Calculated properties

Within r²SCAN, Al4 Au2 Ge1 La1 (P4/nmm, tetragonal) is found to have a modulus of the aluminum nuclear quadrupole coupling e²Qq/h of 6.59 MHz, a max. NQR freq. (Al) of 1.89 MHz, a principal EFG component V_zz at the Ge site of -1.03 ×10²¹ V/m², an EFG asymmetry parameter η at the Ge site of 0.00, a modulus of the germanium nuclear quadrupole coupling e²Qq/h of 4.88 MHz and a max. NQR freq. (Ge) of 0.814 MHz.

Within r²SCAN, Ir2 Pd1 Zn4 (I4/mmm, tetragonal) is found to have a modulus of the zinc nuclear quadrupole coupling e²Qq/h of 26.5 MHz and a max. NQR freq. (Zn) of 7.65 MHz.

Within r2SCAN+rVV10, Al2 S6 Sn1 Sr1 (C2/c, monoclinic) is found to have a modulus of the aluminum nuclear quadrupole coupling e²Qq/h of 1.45 MHz, a max. NQR freq. (Al) of 0.406 MHz, a principal EFG component V_zz at the Sn site of 4.79 ×10²¹ V/m² and an EFG asymmetry parameter η at the Sn site of 0.96.

Within r²SCAN, Al1 Au2 La1 (R-3m, rhombohedral) is found to have a modulus of the aluminum nuclear quadrupole coupling e²Qq/h of 5.46 MHz and a max. NQR freq. (Al) of 1.64 MHz.

C12H8Cl2MnN4 (P21/c) was studied in r2SCAN+rVV10, where its modulus of the chlorine nuclear quadrupole coupling e²Qq/h equals 10.1 MHz and its max. NQR freq. (Cl) equals 5.15 MHz.

Within r²SCAN, Sr2CaGa4 (Immm) is found to have a modulus of the calcium nuclear quadrupole coupling e²Qq/h of 0.343 MHz and a max. NQR freq. (Ca) of 0.069 MHz.

Within r²SCAN, VPd6Sb (P4/mmm) is found to have a modulus of the antimony nuclear quadrupole coupling e²Qq/h of 16.7 MHz and a max. NQR freq. (Sb) of 5.02 MHz.

C1 Ca2 Co2 Ge2 (C2/m, monoclinic) was studied in r²SCAN, where its modulus of the cobalt nuclear quadrupole coupling e²Qq/h equals 29.5 MHz, its max. NQR freq. (Co) equals 6.15 MHz, its principal EFG component V_zz at the Ge site equals 10.5 ×10²¹ V/m², its EFG asymmetry parameter η at the Ge site equals 0.58, its modulus of the germanium nuclear quadrupole coupling e²Qq/h equals 50.0 MHz and its max. NQR freq. (Ge) equals 8.09 MHz.

Within r2SCAN+rVV10, Cs2 Hg2 I6 Th1 (C2/m, monoclinic) is found to have a modulus of the thorium nuclear quadrupole coupling e²Qq/h of 704 MHz and a max. NQR freq. (Th) of 195 MHz.

Within r²SCAN, Al1 Cu2 La1 (P6_3/mmc, hexagonal) is found to have a modulus of the copper nuclear quadrupole coupling e²Qq/h of 35.7 MHz, a max. NQR freq. (Cu) of 17.8 MHz, a principal EFG component V_zz at the Al site of 1.88 ×10²¹ V/m², an EFG asymmetry parameter η at the Al site of 0.00, a modulus of the aluminum nuclear quadrupole coupling e²Qq/h of 6.68 MHz and a max. NQR freq. (Al) of 2.00 MHz.

B4 Ba1 Ni6 (P-3m1, trigonal) was studied in r²SCAN, where its modulus of the nickel nuclear quadrupole coupling e²Qq/h equals 6.86 MHz and its max. NQR freq. (Ni) equals 3.81 MHz.

Hf6RuN (P-1) was studied in r²SCAN, where its modulus of the nitrogen nuclear quadrupole coupling e²Qq/h equals 0.820 MHz and its max. NQR freq. (N) equals 0.779 MHz.

Fe1 La1 O6 Ru1 Sr1 (Pc, monoclinic) was studied in r2SCAN+U, where its modulus of the ruthenium nuclear quadrupole coupling e²Qq/h equals 137 MHz and its max. NQR freq. (Ru) equals 40.9 MHz.

Within r2SCAN+rVV10, C10H11BrClNO3 (P2_1, monoclinic) is found to have a modulus of the bromine nuclear quadrupole coupling e²Qq/h of 558 MHz, a max. NQR freq. (Br) of 280 MHz, a principal EFG component V_zz at the Cl site of 34.2 ×10²¹ V/m², an EFG asymmetry parameter η at the Cl site of 0.18, a modulus of the chlorine nuclear quadrupole coupling e²Qq/h of 67.6 MHz and a max. NQR freq. (Cl) of 34.0 MHz.

Rb3KZn2Sn2 (Pm) was studied in r²SCAN, where its modulus of the zinc nuclear quadrupole coupling e²Qq/h equals 38.2 MHz and its max. NQR freq. (Zn) equals 11.3 MHz.

Sr2CaPd3As4 (P-4m2) was studied in r²SCAN, where its modulus of the calcium nuclear quadrupole coupling e²Qq/h equals 0.182 MHz and its max. NQR freq. (Ca) equals 0.039 MHz.